Calculations on Sc3Cu4Ge4 (Immm) with DFT (r2SCAN) yield a permittivity at 633 nm (ε1) of 9.4 and a permittivity at 633 nm (ε2) of 22.